slab model of the monoclinic HfO2 (001) surface (P21/c, free-standing, 6 cation layers), 2×1 supercell, non-passivated, 1 Al_Hf and 1 F_O in each 53 Å² cell, dopants placed in the second cation layer by LDA on r2SCAN+rVV10 geometries (remark: the same calculation in r2SCAN+rVV10 missed its lab check) -> segregation energy from the film's middle (negative if favorable) -0.295 eV per Al
unsupported (101) nanosheet comprising 6 cationic layers of t-ZrO2 (P42/nmc), indexed on a 3.6 × 3.6 × 5.2 Å cell, with 2 H2O taken up on each face, doped with 2 Al for Zr and 1 O vacancy per 45 Å² cell, dopants in the outermost cation layer by one-shot HSE06 on r2SCAN+rVV10 orbitals and geometries (remark: the same calculation in r2SCAN+rVV10 missed its lab check; includes a lasting rearrangement of the host; the doped film is only metastable with the dopants in the middle) -> segregation energy from the film's middle (negative if favorable) -0.944 eV per Al